Calculated properties

Zn$_{17}$Lu$_{2}$ (#166), +0.8% biaxial strain in the (0001) plane by DFT-PBEsol => out-of-plane strain ε$_{⊥}$ for the (0001) orientation -0.431 %
Fe3Co2 (C2/m) by DFT-PBE => cell volume per atom 11.5 Å^3/atom